bare monoclinic HfO2(-111), one impact of a neutral 25 eV Kr atom, incident along the normal, aimed at a point 0.1 Å from the highest Hf atom, on a line that passes 1.69 Å from O at the top and 0.10 Å from Hf 0.9 Å below the top, slab at 0 K, depths below the host's highest atom, negative above it | r2SCAN molecular dynamics (remark: one trajectory, not a mean) | projectile depth at 58.7 fs -0.91 Å | projectile depth at 76.7 fs -1.49 Å | projectile depth at 94.4 fs -2.09 Å | projectile depth at 112.7 fs -2.71 Å